calcium magnesium boride CaMgB14 (Imma, No. 74), Mg vacancy defect (Vac_Mg)
functional: r2SCAN with HSE06 band edges
(2+/+) double donor level above the valence band: 0.24 eV
(2+/+) double donor level below the conduction band: 1.54 eV
(+/0) donor level above the valence band: 0.73 eV
(+/0) donor level below the conduction band: 1.04 eV
(0/-) acceptor level above the valence band: 0.81 eV
(0/-) acceptor level below the conduction band: 0.96 eV

AgBiF4 (P4/mmm), Sr on Ag's site
functional: r2SCAN with HSE06 band edges
(+/0) donor level above the valence band: 3.80 eV
(+/0) donor level below the conduction band: 0.01 eV

boron thiophosphate (I222, No. 23), As replacing S (As_S)
functional: r2SCAN+rVV10 with HSE06 band edges
(+/0) donor level above the valence band: 0.78 eV
(+/0) donor level below the conduction band: 2.31 eV
(0/-) acceptor level above the valence band: 2.14 eV
(0/-) acceptor level below the conduction band: 0.95 eV

La2CuGaSe5 (Cmc21), Mg on La's site, site 4a at 0 0.12 0
functional: r2SCAN+rVV10 with HSE06 band edges
(0/-) acceptor level above the valence band: 0.03 eV
(0/-) acceptor level below the conduction band: 1.37 eV

yttrium scandium oxide Y3ScO6 (R-3, No. 148), O vacancy defect (Vac_O), site 18f at 0.03 0.21 0.4
functional: r2SCAN with HSE06 band edges
remark: further charges may be stable
(2+/+) double donor level above the valence band: 3.14 eV
(2+/+) double donor level below the conduction band: 3.07 eV
(+/0) donor level above the valence band: 4.23 eV
(+/0) donor level below the conduction band: 1.98 eV
(0/-) acceptor level above the valence band: 5.65 eV
(0/-) acceptor level below the conduction band: 0.57 eV

Mg3TeSe2 (Cc, No. 9), Mg vacancy defect (Vac_Mg), site 4a at 0.03 0.41 0.02
functional: hybrid DFT (HSE06)
(2+/0) transition level above the valence band: 0.78 eV
(2+/0) transition level below the conduction band: 2.46 eV
(0/-) acceptor level above the valence band: 1.25 eV
(0/-) acceptor level below the conduction band: 1.99 eV
(-/2-) double acceptor level above the valence band: 1.72 eV
(-/2-) double acceptor level below the conduction band: 1.53 eV

antifluorite lithium oxide, S replacing O (S_O)
functional: r2SCAN with HSE06 band edges
(+/0) donor level above the valence band: 1.12 eV
(+/0) donor level below the conduction band: 5.53 eV

Sr3AlP3 (Cmce), S on P's site, site 16g at 0.16 0.2 0.62
functional: r2SCAN+rVV10 with HSE06 band edges
remark: further charges may be stable
(+/0) donor level above the valence band: 1.76 eV
(+/0) donor level below the conduction band: 0.03 eV

C32H28F6N8O4Zn (P-1), Cl on F's site, site 2i at 0.5 1.0 0.66
functional: hybrid DFT (HSE06)
(0/-) acceptor level above the valence band: 4.55 eV
(0/-) acceptor level below the conduction band: 0.72 eV
(-/2-) double acceptor level above the valence band: 5.00 eV
(-/2-) double acceptor level below the conduction band: 0.27 eV

yttrium scandium nitride YSc2N3 (P-3m1, No. 164), Mg replacing Sc (Mg_Sc)
functional: r2SCAN with HSE06 band edges
(0/-) acceptor level above the valence band: 0.00 eV
(0/-) acceptor level below the conduction band: 0.91 eV

calcium selenogallate (Fddd, No. 70), Se vacancy defect (Vac_Se), site 32h at 0.0 0.25 0.66
functional: r2SCAN with HSE06 band edges
remark: further charges may be stable
(2+/0) transition level above the valence band: 1.25 eV
(2+/0) transition level below the conduction band: 1.79 eV
(0/-) acceptor level above the valence band: 2.28 eV
(0/-) acceptor level below the conduction band: 0.75 eV
(-/2-) double acceptor level above the valence band: 2.45 eV
(-/2-) double acceptor level below the conduction band: 0.59 eV

Ba2In2O5 (Ima2), O vacancy, site 8c at 0.01 0.75 0.25
functional: hybrid DFT (HSE06)
remark: further charges may be stable
(2+/+) double donor level above the valence band: 1.84 eV
(2+/+) double donor level below the conduction band: 0.35 eV